DFT results

Formula; Case; Functional; Remark; Density of states within about 0.2 eV of the Fermi level [states/eV per atom]
Li5In4; (0001) film, about 9 Å thick ({111} on the underlying cubic axes), with Zn for the outermost Li; DFT (LDA); doubtful; 0.329